Simulation summary

Crystal & Space group & Case & Theory & Result & expt. \\
\hline
hexagonal ZrFeP & P$\bar{6}$2m & treated as non-magnetic & r2SCAN meta-GGA & mass per unit volume 7.11 g cm⁻³; cohesive energy per atom 5.47 eV per atom; DOS at E$_F$ 0.785 per eV per atom & - \\
NaCuO2 & Cmcm & - & r²SCAN+U & mass per unit volume 3.82 g cm⁻³ & - \\
orthorhombic CsNaLiGaAs$_2$ & Pbcm & - & r2SCAN meta-GGA & mass per unit volume 4.18 g cm⁻³; decomposition energy (negative if stable) 25 meV atom⁻¹; cohesive energy per atom 2.66 eV per atom & - \\
VS2 & P3 & - & r²SCAN+rVV10 & mass per unit volume 3.48 g cm⁻³; decomposition energy (negative if stable) 36 meV atom⁻¹; cohesive energy per atom 4.72 eV per atom; DOS at E$_F$ 0.25 per eV per atom & - \\
Ti3Ru4Ge & Im-3m & - & r2SCAN meta-GGA & mass per unit volume 9.15 g cm⁻³; decomposition energy (negative if stable) 12 meV atom⁻¹; cohesive energy per atom 6.17 eV per atom; DOS at E$_F$ 0.10 per eV per atom & - \\
tetragonal Th$_3$Si$_2$ & P4/mbm & - & r2SCAN meta-GGA & mass per unit volume 9.71 g cm⁻³; decomposition energy (negative if stable) -53 meV atom⁻¹; cohesive energy per atom 6.11 eV per atom; DOS at E$_F$ 0.81 per eV per atom & density = 9.79 g/cm³ (X-ray) \\
In3GaN4 & I-42m & - & r2SCAN meta-GGA & mass per unit volume 6.76 g cm⁻³; decomposition energy (negative if stable) 33 meV atom⁻¹; cohesive energy per atom 3.85 eV per atom & - \\
Hf2Zn2N & P-1 & - & r2SCAN meta-GGA & mass per unit volume 10.85 g cm⁻³; cohesive energy per atom 4.88 eV per atom; DOS at E$_F$ 0.272 per eV per atom & - \\
monoclinic Cu$_{13}$O$_7$ & C2/m & - & r²SCAN+U+rVV10 & mass per unit volume 6.21 g cm⁻³; decomposition energy (negative if stable) 35 meV atom⁻¹ & - \\
orthorhombic Ac$_2$CuO$_4$ & Pbcm & - & r2SCAN meta-GGA & mass per unit volume 9.06 g cm⁻³; decomposition energy (negative if stable) 22 meV atom⁻¹; cohesive energy per atom 5.99 eV per atom & - \\
monoclinic Ca$_2$MgMoO$_6$ & P2$_1$/c & - & DFT (PBEsol) & mass per unit volume 4.32 g cm⁻³; decomposition energy (negative if stable) -4 meV atom⁻¹ & - \\
tetragonal CsPt$_8$Si$_8$ & P422 & - & r2SCAN meta-GGA & mass per unit volume 9.77 g cm⁻³; decomposition energy (negative if stable) 43 meV atom⁻¹; cohesive energy per atom 5.55 eV per atom; DOS at E$_F$ 0.17 per eV per atom & - \\